First-principles data

LaYV$_2$O$_8$ (I$\bar{4}$m2), P = 12 GPa | r2SCAN meta-GGA | a 7.080 Å | c-axis length 6.302 Å | crystallographic density D$_x$ 4.811 g/cm^3 | mean nearest-neighbor separation 1.791 Å | shortest La–neighbor distance in the first coordination shell 2.321 Å | distance from lanthanum to the furthest atom in its first coordination sphere 2.502 Å